DFT results

Task: estimate the transition-state theory on r2SCAN+rVV10 (no better than guessing on published processes) result for the initial uptake of tricarbonyl(2,3-dimethylbutadiene)ruthenium after the inhibitor aniline (100 Pa; a full layer wherever it stays) on bare Ru(0001) vs. methylated amorphous SiO2 standing in for SiOCH, σ(Si-CH3) = 2.8 nm⁻², σ(OH) = 1.4 nm⁻² (p_precursor = 10 Pa) (remark: this method missed its lab check on sticking probabilities; first steps on ideal surfaces, not a film's selectivity; one patch of a glass that a learned potential made; the limits are for a further step that takes 1 s or no time; the slab may have a lower form; this approach missed its lab check on selectivity; uptake on Ru(0001) may be too high; uptake on SiOCH is rough).
Answer: lower bound on log10 of the ratio of uptake rates, Ru(0001) to SiOCH, at 250 °C 12.0, lower bound on log10 of the ratio of uptake rates, Ru(0001) to SiOCH, at 350 °C 11.1, upper limit of log10 of the uptake rate on Ru(0001) over that on SiOCH at 250 °C 13.6 and upper limit of log10 of the uptake rate on Ru(0001) over that on SiOCH at 350 °C 13.7